Calculated properties

When an In atom (neighbours O at 2.07, 2.08, 2.14, 2.17, 2.28 and 2.35 Å; nearest metal Zn at 2.90 Å; 3.81 Å from the defect) at interstitial H (charge 0; as H on metal; nearest metals Zn at 1.8 Å, In at 2.2 Å, In at 3.0 Å, Zn at 3.1 Å and Zn at 3.3 Å) in low-density non-crystalline InGaZnO4 (mass density 5.53 g/cm³) is calculated with r2SCAN (remark: a learned potential made the glass; the structure isn't a minimum in HSE06; this method's Ga and In couplings were 30 to 70% too small in two measured radicals; the isotropic part lacks core polarization; this form is never the stable one in HSE06), the ¹¹⁵In Fermi contact hyperfine coupling is -61.0 MHz, the principal ¹¹⁵In hyperfine coupling constant of least magnitude is -59.3 MHz, the principal value of A(¹¹⁵In) with the second-largest magnitude is -61.5 MHz and the ¹¹⁵In HFCC (largest-magnitude principal component) is -62.1 MHz.
When an In atom (neighbours O at 2.06, 2.09, 2.10, 2.13, 2.30 and 2.62 Å; nearest metal Ga at 2.95 Å; 4.78 Å from the defect) at an O vacancy (charge +1; the missing O was bonded to 1 In, 2 Ga and 1 Zn; nearest metals Ga at 1.8 Å, In at 1.9 Å, Ga at 2.1 Å, Zn at 2.5 Å and Zn at 3.5 Å) in amorphous In-Ga-Zn-O (In:Ga:Zn = 1:2:1) is calculated with LAK on r2SCAN geometries (remark: not checked against measurements; a learned potential made the glass; the isotropic part lacks core polarization; this form is never the stable one in HSE06), the ¹¹⁵In Fermi contact hyperfine coupling is 25.0 MHz, the principal ¹¹⁵In hyperfine coupling constant of least magnitude is 23.7 MHz, the principal value of A(¹¹⁵In) with the second-largest magnitude is 23.7 MHz and the ¹¹⁵In HFCC (largest-magnitude principal component) is 27.5 MHz.
We ran HSE06 on r2SCAN geometries on an In atom (neighbours O at 2.06, 2.08, 2.08 and 2.17 Å; nearest metal Ga at 3.15 Å; 2.14 Å from the defect) with the most spin in its sphere at an O vacancy (charge +1; the missing O was bonded to 3 In; nearest metals In at 2.1 Å, In at 2.3 Å, In at 2.4 Å, In at 2.8 Å and Ga at 3.7 Å) in amorphous In-Ga-O with In:Ga = 3:1 (remark: not checked against measurements; a learned potential made the glass; it may ionize in a larger cell; this method's Ga and In couplings were 30 to 70% too small in two measured radicals; the isotropic part lacks core polarization; this form is never the stable one in HSE06) and found that its ¹¹⁵In Fermi contact hyperfine coupling is 1324 MHz, its principal ¹¹⁵In hyperfine coupling constant of least magnitude is 1281 MHz, its principal value of A(¹¹⁵In) with the second-largest magnitude is 1282 MHz and its ¹¹⁵In HFCC (largest-magnitude principal component) is 1409 MHz.
We ran r2SCAN on an In atom (neighbours O at 2.05, 2.09, 2.17, 2.22 and 2.23 Å; nearest metal Ga at 3.08 Å; 4.29 Å from the defect) at an O vacancy (charge +1; the missing O was bonded to 2 Ga and 1 Zn; nearest metals Ga at 1.8 Å, Ga at 1.8 Å, Zn at 2.7 Å, Ga at 3.5 Å and Zn at 3.5 Å) in amorphous In-Ga-Zn-O (In:Ga:Zn = 2:3:1) (remark: not checked against measurements; a learned potential made the glass; this method's Ga and In couplings were 30 to 70% too small in two measured radicals; the isotropic part lacks core polarization; this form is never the stable one in HSE06) and found that its ¹¹⁵In Fermi contact hyperfine coupling is -34.8 MHz, its principal ¹¹⁵In hyperfine coupling constant of least magnitude is -34.0 MHz, its principal value of A(¹¹⁵In) with the second-largest magnitude is -34.5 MHz and its ¹¹⁵In HFCC (largest-magnitude principal component) is -35.8 MHz.
We ran LAK on r2SCAN geometries on an In atom (neighbours O at 2.13, 2.19, 2.22, 2.23, 2.23 and 2.29 Å; nearest metal Ga at 3.09 Å; 4.83 Å from the defect) at an O vacancy (charge +1; the missing O was bonded to 1 In and 2 Ga; nearest metals Ga at 1.7 Å, Ga at 1.7 Å, In at 2.6 Å, In at 3.6 Å and In at 3.9 Å) in amorphous In-Ga-O with In:Ga = 1:1 (remark: not checked against measurements; a learned potential made the glass; the isotropic part lacks core polarization; this form is never the stable one in HSE06) and found that its ¹¹⁵In Fermi contact hyperfine coupling is 52.2 MHz, its principal ¹¹⁵In hyperfine coupling constant of least magnitude is 50.2 MHz, its principal value of A(¹¹⁵In) with the second-largest magnitude is 50.6 MHz and its ¹¹⁵In HFCC (largest-magnitude principal component) is 55.7 MHz.
We ran LAK on r2SCAN geometries on an In atom (neighbours O at 2.11, 2.14, 2.15, 2.27 and 2.53 Å; H at 1.87 Å; nearest metal Zn at 2.95 Å; 1.87 Å from the defect) at an O vacancy holding one H (charge 0; as H on metal; the missing O was bonded to 2 In, 1 Ga and 1 Zn; nearest metals Zn at 1.9 Å, Ga at 2.0 Å, In at 2.1 Å, In at 2.2 Å and Ga at 3.7 Å) in amorphous In-Ga-Zn-O (In:Ga:Zn = 3:1:2) (remark: not checked against measurements; a learned potential made the glass; it may ionize in a larger cell; the isotropic part lacks core polarization; this form is never the stable one in HSE06) and found that its ¹¹⁵In Fermi contact hyperfine coupling is 306 MHz, its principal ¹¹⁵In hyperfine coupling constant of least magnitude is 292 MHz, its principal value of A(¹¹⁵In) with the second-largest magnitude is 293 MHz and its ¹¹⁵In HFCC (largest-magnitude principal component) is 331 MHz.
We ran LAK on r2SCAN geometries on an In atom (neighbours O at 2.03, 2.06, 2.14 and 2.17 Å; nearest metal In at 3.16 Å; 2.7 Å from the defect) at an O vacancy (charge +1; the missing O was bonded to 2 In, 1 Ga and 1 Zn; nearest metals Ga at 2.0 Å, Zn at 2.5 Å, In at 2.7 Å, In at 3.1 Å and In at 3.6 Å) in amorphous In-Ga-Zn-O (In:Ga:Zn = 3:2:1) (remark: not checked against measurements; a learned potential made the glass; it may ionize in a larger cell; the isotropic part lacks core polarization; this form is never the stable one in HSE06) and found that its ¹¹⁵In Fermi contact hyperfine coupling is 110 MHz, its principal ¹¹⁵In hyperfine coupling constant of least magnitude is 106 MHz, its principal value of A(¹¹⁵In) with the second-largest magnitude is 106 MHz and its ¹¹⁵In HFCC (largest-magnitude principal component) is 119 MHz.
When an In atom (neighbours O at 2.11, 2.18, 2.19, 2.19, 2.28 and 2.52 Å; nearest metal Zn at 3.03 Å; 4.16 Å from the defect) at interstitial H (charge 0; as H on metal; nearest metals Zn at 1.7 Å, In at 2.2 Å, Zn at 2.6 Å, Ga at 3.0 Å and Ga at 3.2 Å) in amorphous In-Ga-Zn-O (In:Ga:Zn = 5:1:3) is calculated with LAK on r2SCAN geometries (remark: a learned potential made the glass; the structure isn't a minimum in HSE06; the isotropic part lacks core polarization; this form is never the stable one in HSE06), the ¹¹⁵In Fermi contact hyperfine coupling is -37.3 MHz, the principal ¹¹⁵In hyperfine coupling constant of least magnitude is -33.9 MHz, the principal value of A(¹¹⁵In) with the second-largest magnitude is -38.8 MHz and the ¹¹⁵In HFCC (largest-magnitude principal component) is -39.1 MHz.
When an In atom (neighbours O at 2.05, 2.08 and 2.20 Å; nearest metal Zn at 3.00 Å; 1.89 Å from the defect) with the most spin in its sphere at an O vacancy (charge +1; the missing O was bonded to 2 In and 2 Zn; nearest metals In at 1.9 Å, Zn at 2.1 Å, In at 2.4 Å, Zn at 2.5 Å and Zn at 3.5 Å) in amorphous In-Ga-Zn-O (In:Ga:Zn = 2:1:3) is calculated with LAK on r2SCAN geometries (remark: not checked against measurements; a learned potential made the glass; the isotropic part lacks core polarization; this form is never the stable one in HSE06), the ¹¹⁵In Fermi contact hyperfine coupling is 3119 MHz, the principal ¹¹⁵In hyperfine coupling constant of least magnitude is 3023 MHz, the principal value of A(¹¹⁵In) with the second-largest magnitude is 3024 MHz and the ¹¹⁵In HFCC (largest-magnitude principal component) is 3311 MHz.
When an In atom (neighbours O at 2.12, 2.14, 2.15 and 2.23 Å; nearest metal Zn at 3.12 Å; 2.04 Å from the defect) with the most spin in its sphere at an O vacancy (charge +1; the missing O was bonded to 2 In and 1 Zn; nearest metals Zn at 2.0 Å, In at 2.0 Å, In at 2.0 Å, In at 3.6 Å and Zn at 3.6 Å) in amorphous In-Zn-O with In:Zn = 2:1 is calculated with HSE06 on r2SCAN geometries (remark: not checked against measurements; a learned potential made the glass; the structure isn't a minimum in HSE06; it may ionize in a larger cell; this method's Ga and In couplings were 30 to 70% too small in two measured radicals; the isotropic part lacks core polarization; this form is never the stable one in HSE06), the ¹¹⁵In Fermi contact hyperfine coupling is 4328 MHz, the principal ¹¹⁵In hyperfine coupling constant of least magnitude is 4233 MHz, the principal value of A(¹¹⁵In) with the second-largest magnitude is 4237 MHz and the ¹¹⁵In HFCC (largest-magnitude principal component) is 4513 MHz.
When an In atom (neighbours O at 2.07, 2.09, 2.10 and 2.14 Å; H at 1.93 Å; nearest metal Ga at 3.22 Å; 1.93 Å from the defect) at an O vacancy holding one H (charge 0; as H on metal; the missing O was bonded to 2 In and 1 Ga; nearest metals In at 1.8 Å, Ga at 1.9 Å, In at 2.4 Å, Ga at 3.2 Å and Ga at 3.3 Å) in amorphous In-Ga oxide (In:Ga = 1:2) is calculated with HSE06 on r2SCAN geometries (remark: not checked against measurements; a learned potential made the glass; it may ionize in a larger cell; this method's Ga and In couplings were 30 to 70% too small in two measured radicals; the isotropic part lacks core polarization; this form is never the stable one in HSE06), the ¹¹⁵In Fermi contact hyperfine coupling is 1079 MHz, the principal ¹¹⁵In hyperfine coupling constant of least magnitude is 1040 MHz, the principal value of A(¹¹⁵In) with the second-largest magnitude is 1043 MHz and the ¹¹⁵In HFCC (largest-magnitude principal component) is 1153 MHz.
When an In atom (neighbours O at 2.12, 2.16, 2.21, 2.23, 2.28 and 2.28 Å; nearest metal Zn at 3.05 Å; 3.59 Å from the defect) at an O vacancy (charge +1; the missing O was bonded to 2 In and 1 Zn; nearest metals Zn at 1.8 Å, In at 2.2 Å, In at 2.3 Å, Zn at 3.2 Å and Zn at 3.3 Å) in amorphous In-Zn-O with In:Zn = 1:3 is calculated with LAK on r2SCAN geometries (remark: not checked against measurements; a learned potential made the glass; it may ionize in a larger cell; the isotropic part lacks core polarization; this form is never the stable one in HSE06), the ¹¹⁵In Fermi contact hyperfine coupling is 41.6 MHz, the principal ¹¹⁵In hyperfine coupling constant of least magnitude is 41.0 MHz, the principal value of A(¹¹⁵In) with the second-largest magnitude is 41.2 MHz and the ¹¹⁵In HFCC (largest-magnitude principal component) is 42.5 MHz.
When the metal with the most spin at an O vacancy (charge +1) in amorphous In-Ga-Zn-O (In:Ga:Zn = 4:1:1) is calculated with r2SCAN (remark: not checked against measurements; a learned potential made the glass; this method's Ga and In couplings were 30 to 70% too small in two measured radicals; the isotropic part lacks core polarization; such forms are almost never the stable ones; most sites may ionize in a larger cell), the isotropic ¹¹⁵In hyperfine coupling (mean over 9 sites where that is In) is 2587 MHz, the minimum isotropic ¹¹⁵In hyperfine coupling constant among 9 sites where that atom is In is 1280 MHz, the Fermi-contact term of the ¹¹⁵In hyperfine interaction (highest value among 9 sites where that atom is In) is 6206 MHz, the scatter (1σ) of the isotropic ¹¹⁵In hyperfine coupling (over 9 sites where that is In) is 1535 MHz, the isotropic ¹¹⁵In hyperfine coupling (mean over the 4 sites where it's bonded to 4 O) is 2580 MHz and the isotropic ¹¹⁵In hyperfine coupling (mean over the 4 sites where it's bonded to 5 O) is 1689 MHz.